When a thin (101)-oriented layer of Mg2Y3Sc (~14 Å thick ({301} of the parent tetragonal lattice), outermost Mg replaced by In) is calculated with hybrid DFT (HSE06), the calculated band gap is 0.00 eV.